First-principles data

Fe$_{2}$GdB$_{2}$ (I4/mmm), neutral vacancy on the Fe sublattice (VFe), supercell size: 25 atoms by GGA-PBEsol → mean radial displacement of the defect's first coordination shell (positive outward) 0.051 Å, max. displacement of host atoms 0.075 Å
KC$_{2}$N$_{2}$I (C2/m), neutral vacancy on the N sublattice (VN), supercell size: 24 atoms by r²SCAN → mean radial displacement of the defect's first coordination shell (positive outward) -0.462 Å, max. displacement of host atoms 0.752 Å
Mg9LaY2 (C2/m), neutral Mg vacancy (site 1 of 3), 36-atom cell by r²SCAN → mean radial displacement of the defect's first coordination shell (positive outward) -0.092 Å, max. displacement of host atoms 0.103 Å
FeWV$_{2}$ (Fm$\bar{3}$m), neutral vacancy on the Fe sublattice (v$_\text{Fe}$), supercell size: 32 atoms by r²SCAN → mean radial displacement of the defect's first coordination shell (positive outward) -0.018 Å, max. displacement of host atoms 0.018 Å
Al$_{9}$Pd$_{2}$Ba (P6/mmm), neutral vacancy on the Al sublattice (VAl) (2-fold site), supercell size: 24 atoms by r²SCAN → mean radial displacement of the defect's first coordination shell (positive outward) -0.051 Å, max. displacement of host atoms 0.060 Å
ZnCu$_{2}$GeS$_{3}$Te (Cm), neutral Zn-on-Te antisite (ZnTe), supercell size: 32 atoms by r²SCAN → mean radial displacement of the defect's first coordination shell (positive outward) -0.022 Å, max. displacement of host atoms 0.207 Å
Ga$_{2}$In$_{5}$P$_{2}$As$_{5}$ (Imm2), neutral vacancy on the Ga sublattice (VGa), supercell size: 28 atoms by GGA-PBEsol → mean radial displacement of the defect's first coordination shell (positive outward) -0.296 Å, max. displacement of host atoms 0.523 Å
NaKS (P4/nmm), neutral vacancy on the K sublattice (VK), supercell size: 24 atoms by r²SCAN → mean radial displacement of the defect's first coordination shell (positive outward) -0.002 Å, max. displacement of host atoms 0.152 Å